Compound	Case	Functional	Remark	Result
amorphous InGaO_x (In/Ga = 3/1)	In atom (bonded to 5 O and 1 H; to 6 O without the defect; 2.03 Å from the defect) at an O vacancy holding one H (charge -1; as H on metal; the missing O was bonded to 3 In and 1 Ga; nearest metals In at 1.9 Å, In at 2.0 Å, Ga at 2.1 Å, In at 2.7 Å and Ga at 3.7 Å)	DFT (r2SCAN)	not checked against measurements; a learned potential made the glass; it may ionize in a larger cell; metals trap two of the electrons, and in HSE06 such forms are almost never as stable as charge +1; without the cell's charged background, about 0.2 eV higher per unit of positive charge; with the core hole its sign may differ	ΔE_B(In 1s, initial state) with respect to the pristine-film In average 0.22 eV; initial-state In 1s core-level shift (CLS) from the same atom's binding energy in the pristine structure 0.44 eV
amorphous In-Ga-Zn-O (In:Ga:Zn = 1:4:1)	O atom (bonded to 1 In and 2 Ga at 1.84 to 2.08 Å) (the lower in coupling of 2 such), quenched structure 6, no defects	r2SCAN with semicore states	such values missed their lab check; a learned potential made the glass	¹⁷O quadrupole coupling C_Q (eQV_zz/h) 5.56 MHz